At the r2SCAN meta-GGA level, Zn on Hf's site near the interface of amorphous HfO2 on amorphous InGa3Zn2O8 (0.1 Å into the amorphous InGa3Zn2O8 from interface 1, at a site bonded to 6 O) (remark: one site in one model; a metastable level in HSE06; the glass itself may hold the carrier; includes a wider rearrangement of the stack; not converged with the cell's size; its depth differs with its charge; the same calculation in HSE06 missed its lab check) shows an Et − Ev (-1/-2), a-InGa3Zn2O8 of 0.89 eV.
According to r2SCAN meta-GGA, nitrogen on the oxygen site with added hydrogen near the interface of a-Al2O3 on a-InGa3Zn2O8 (0.2 Å into the a-InGa3Zn2O8 from interface 1) (remark: one site in one model; the glass itself may hold the carrier; the passivant doesn't stay bonded at the defect; includes a wider rearrangement of the stack; an unsure charge correction; its depth differs with its charge; the same calculation in HSE06 missed its lab check) has an Et − Ev (+6/+4), a-InGa3Zn2O8 of 0.42 eV.